HSE06 at r2SCAN's lattice predicts that a Be_Al-Vac_N pair in AlN (aluminum nitride) (defect charge +2, Cs point symmetry) has a mean bond length d_Be–N from the defect Be to its 3 nearest N atoms (72-atom host supercell, 1×1×1 k-mesh) of 1.701 Å.
r2SCAN gives a Sc_Ga-Be_i pair in GaN (gallium nitride) (defect charge +2, Cs point symmetry) a mean separation of the defect's beryllium atom from 3 neighbouring nitrogen atoms of 1.660 Å and a net integrated spin magnetization of 0 μB.